{"compound": "0.50 ML O/W(110) in the (2×1) phase (3-fold hollow sites)", "system": "reaction HfCl4 → HfCl3* + Cl* at a full inhibitor layer of aniline (bound by aniline → C6H6N* + ½ H2; 3.5 per nm²), less one molecule per cell,, 1.70 nm² surface unit cell, gas-phase pressure of 10 Pa", "method": "transition-state theory on r2SCAN+rVV10", "remark": "not checked against measurements; the product can fall back, so it assumes a further step that takes 1 s; with estimated vibrations", "base-10 logarithm of the per-site net rate in s⁻¹ at 150 °C, assuming no competing reactions": 2.8, "base-10 logarithm of the per-site net rate in s⁻¹ at 250 °C, assuming no competing reactions": -0.3, "base-10 logarithm of the per-site net rate in s⁻¹ at 350 °C, assuming no competing reactions": -2.4}
{"compound": "a-HfO2 (6.7 OH/nm²)", "system": "reaction Hf(NO3)4 → Hf(NO3)3* + NO3* at a full inhibitor layer of acetic acid (bound by AcOH + OH* → C2H3O2* + H2O; 6.7 per nm²), less one molecule per cell,, 1.19 nm² surface unit cell, gas-phase pressure of 10 Pa", "method": "transition-state theory on ωB97M-V//r2SCAN+rVV10", "remark": "not checked against measurements; an unconfirmed saddle; one patch of a glass that a learned potential made; with estimated vibrations", "log10 of the forward rate constant from the adsorbed state (s⁻¹) at 250 °C": -0.6}
{"compound": "clean TiN(100) surface", "system": "reaction [C2H2N3]* + Mo(CO)6 → [C2H2N3]Mo(CO)5* + CO at a full inhibitor layer of 1,2,4-triazole (bound by triazole → C2H2N3* + ½ H2; 5.6 per nm²), 1.78 nm² supercell", "method": "rev-vdW-DF2//r2SCAN+rVV10", "remark": "not checked against measurements", "reaction energy from the separated reactants to the adsorbed products [eV]": -0.11, "overall energy change of reaction from isolated reactants to isolated products [eV]": 0.11}
{"compound": "Co(0001) (clean surface)", "system": "reaction Ru(PhEt)(Et-chd) → Ru(Et-chd)* + PhEt* (Ru(PhEt)(Et-chd) = (1-ethyl-1,4-cyclohexadiene)(ethylbenzene)ruthenium), 1.47 nm² supercell", "method": "RPBE//r2SCAN+rVV10", "remark": "r2SCAN+rVV10 missed its lab check on barriers; from a constrained structure, not a true saddle", "ΔETS (vs. separated reactants) [eV]": 1.03}
{"compound": "amorphous Si3N4 with 4.3 NH2 and 4.3 NH per nm²", "system": "reaction CCTBA → Co2(CO)5(C6H10)* + CO (CCTBA = dicobalt hexacarbonyl tert-butylacetylene), 1.16 nm² cell, gas at 10 Pa", "method": "transition-state theory on HSE06-D3(BJ)//r2SCAN+rVV10", "remark": "not checked against measurements; a lower, reacted state exists; its edge-sharing tetrahedra may be unusually reactive; one patch of a glass that a learned potential made; the reference surface relaxed to a lower form; the slab has a lower form", "−kB d ln k_des/d(1/T) of the gaseous product at 250 °C [eV]": 0.18, "log10 of the desorption rate constant of the gaseous product in s⁻¹ at 250 °C": 12.3}
{"compound": "Cu(111) (clean surface)", "system": "reaction C7H5O2* → C7H5O* + O* at a full inhibitor layer of benzoic acid (bound by PhCOOH → C7H5O2* + ½ H2; 5.4 per nm²), 1.48 nm² supercell", "method": "r2SCAN+rVV10", "remark": "this method missed its lab check on layers' densities and losses; other bonds change too; the products may lie far above their lowest places", "ΔE_rxn (adsorbed products) [eV]": 2.00}
{"compound": "Ru(0001) (clean surface)", "system": "TiBr4 adsorbed on a full inhibitor layer of butanethiol (bound by BuSH → C4H9S* + ½ H2; 5.7 per nm²), less one molecule per cell,, 1.57 nm² supercell", "method": "rev-vdW-DF2//r2SCAN+rVV10", "remark": "not checked against measurements; it binds more strongly between the inhibitors; the adsorbed precursor is ionized, so this holds only at about one per cell", "molecular E_ads, negative for exothermic adsorption [eV]": -0.83}
{"compound": "O-MoOCl3*-bearing hydroxylated monoclinic ZrO2(-111) (4.5 bridging OH per nm²), from O-H* + MoOCl4 → O-MoOCl3* + HCl", "system": "reaction MoOCl3* + H2 → MoHCl3(OH)*, 1.33 nm² supercell", "method": "r2SCAN+rVV10", "remark": "not checked against measurements", "reaction barrier from the adsorbed state [eV]": 2.04, "ΔETS (vs. separated reactants) [eV]": 1.86, "reaction energy from the separated reactants to the adsorbed products [eV]": 0.67}
{"compound": "amorphous SiO2 with 4.1 OH per nm²", "system": "reaction O-[C3H9Si]* + Y(MeCp)3 → O-Y(MeCp)2* + [C3H9Si]MeCp (Y(MeCp)3 = tris(methylcyclopentadienyl)yttrium) at a full inhibitor layer of (dimethylamino)trimethylsilane (bound by SiMe3(NMe2) + H* → SiC3H9* + C2H7N; 2.8 per nm²), less one molecule per cell,, 1.45 nm² cell, gas at 10 Pa", "method": "transition-state theory on ωB97M-V//r2SCAN+rVV10", "remark": "not checked against measurements; a higher saddle may lie on the way; from a constrained structure, not a true saddle; one patch of a glass that a learned potential made; the slab has a lower form; with estimated vibrations", "log10 of the forward rate constant from the adsorbed state (s⁻¹) at 250 °C": -21.9}
{"compound": "amorphous MoO3 with 4.1 OH/nm² (model of the native oxide on Mo)", "system": "reaction Mo(C6H6)2 → Mo(C6H6)* + C6H6, 1.46 nm² surface unit cell, gas-phase pressure of 10 Pa", "method": "transition-state theory on HSE06-D3(BJ)//r2SCAN+rVV10", "remark": "r2SCAN+rVV10 missed its lab check on sticking probabilities; a higher saddle may lie on the way; a lower path may exist; a structure isn't fully relaxed; from a constrained structure, not a true saddle; its electronic state is in doubt; one patch of a glass that a learned potential made; other bonds change too; the path was followed in a higher electronic state; with estimated vibrations", "base-10 logarithm of the per-site net rate in s⁻¹ at 150 °C, assuming no competing reactions": 0.2, "base-10 logarithm of the per-site net rate in s⁻¹ at 250 °C, assuming no competing reactions": 3.0, "base-10 logarithm of the per-site net rate in s⁻¹ at 350 °C, assuming no competing reactions": 4.1, "base-10 logarithm of the per-site net rate in s⁻¹ at 450 °C, assuming no competing reactions": 4.1}
{"compound": "a-Al2O3 (7.2 OH/nm²)", "system": "reaction [C2H5S2]* + MoCl5 → Cl* + [C2H5S2]MoCl4 at a full inhibitor layer of 1,2-ethanedithiol (bound by ethanedithiol + OH* → C2H5S2* + H2O; 2.7 per nm²), 1.11 nm² surface unit cell, gas-phase pressure of 10 Pa", "method": "transition-state theory on HSE06-D3(BJ)//r2SCAN+rVV10", "remark": "not checked against measurements; an unconfirmed saddle; one patch of a glass that a learned potential made; the slab has a lower form; with estimated vibrations", "activation energy of the reaction from the adsorbed state, from the local Arrhenius slope at 400 °C [eV]": 0.30, "log10 of the forward rate constant from the adsorbed state (s⁻¹) at 400 °C": 11.0, "log10(k_rev/s⁻¹) at 400 °C": 7.6}
{"compound": "Mo(110) (clean surface)", "system": "reaction MoCl5 → MoCl5* (between the inhibitors) at a full inhibitor layer of hexanethiol (bound by HexSH → C6H13S* + ½ H2; 5.9 per nm²), less one molecule per cell,, 1.54 nm² supercell", "method": "rev-vdW-DF2//r2SCAN+rVV10", "remark": "not checked against measurements; its electronic state is in doubt; the inhibitors move aside, over an unknown barrier; the reference layer relaxed to a lower form", "reaction energy from the separated reactants to the adsorbed products [eV]": -3.80}